Compound; Symmetry; Case; Theory; Theoretical band gap [eV]; observed
In4AlPAs4; Imm2; +3% uniaxial strain along [100], other dimensions held; DFT (PBEsol); 0.00; -
CdHg5Se2Te4; Cm; at 2 GPa; r2SCAN-L; 0.00; -
Mg2NF; #166; -; DD-r2SCANH; 3.31; -
CsRbTe2; Pmc21; -2% biaxial strain in the (001) plane; DFT-LDA; 0.82; -
Ba4PbTe5; #139; -; hybrid DFT (HSE06); 1.97; -
ZnIn2Cl4; #12; -; hybrid DFT (HSE06); 2.91; -
B-type scandium sesquioxide; -; +1.5% uniaxial strain along [001], other dimensions held; hybrid DFT (HSE06); 5.19; unstrained Sc2O3 (Ia-3): band gap = 6.0 eV (approximate)
B4AlPSb4; #160; -; hybrid DFT (HSE06); 0.00; -
CdSO4 (anhydrous cadmium sulfate); #82; -; GW (G0W0 from PBEsol); 6.43; -
ZrNbAl2Ga2; #44; -; DFT (r2SCAN); 0.00; -
NbNi3Al4; #6; -; HSE12+SOC; 0.00; -
SrZnInSi2; Imm2; -; hybrid DFT (HSE06); 0.00; -
CrAu4; #12; +1.5% biaxial strain in the (001) plane; HISS; 0.00; -
NaMgAs; #129; -; RS-DDH; 1.79; -
TiMoCN; R-3m; -; HISS+SOC; 0.00; -
Ca3SeC3; P-6m2; +2% biaxial strain in the (0001) plane, other dimensions held; DD-RSH-CAM; 2.39; -